{"compound": "Fe2RhPd", "space_group": "P4/mmm", "method": "r2SCAN with spin–orbit coupling", "MAE density [MJ/m³]": -0.34, "magnetocrystalline anisotropy energy [meV per magnetic atom]": -0.058}
{"compound": "Co5Si3", "space_group": "P63/mcm", "method": "r2SCAN with spin–orbit coupling", "MAE density [MJ/m³]": 0.42, "magnetocrystalline anisotropy energy [meV per magnetic atom]": 0.045, "magnetocrystalline anisotropy field μ₀H_A [T]": 1.6, "magnetic hardness parameter κ": 1.13, "theoretical (BH)_max [kJ/m³]": 82}
{"compound": "Y3TiFe8", "space_group": "R3m", "method": "r2SCAN with spin–orbit coupling", "MAE density [MJ/m³]": 0.014, "magnetocrystalline anisotropy energy [meV per magnetic atom]": 0.0018}
{"compound": "FeRh4Zn2Sn", "space_group": "P4/mmm", "method": "r2SCAN with spin–orbit coupling", "MAE density [MJ/m³]": -0.30, "magnetocrystalline anisotropy energy [meV per magnetic atom]": -0.21}
{"compound": "Mn4Co8GaSi3", "space_group": "R-3m", "method": "r2SCAN with spin–orbit coupling", "MAE density [MJ/m³]": -0.0031, "magnetocrystalline anisotropy energy [meV per magnetic atom]": -0.0003}
{"compound": "La21Mn8C12Bi7", "space_group": "Fm-3m", "method": "r2SCAN with spin–orbit coupling", "MAE density [MJ/m³]": 0.17, "magnetocrystalline anisotropy energy [meV per magnetic atom]": 0.15}
{"compound": "EuThF6", "space_group": "Cmme", "method": "r2SCAN with spin–orbit coupling", "MAE density [MJ/m³]": 0.20, "magnetocrystalline anisotropy energy [meV per magnetic atom]": 0.16}
{"compound": "Ni2RhGa", "space_group": "P4/mmm", "method": "r2SCAN with spin–orbit coupling", "MAE density [MJ/m³]": -0.13, "magnetocrystalline anisotropy energy [meV per magnetic atom]": -0.020}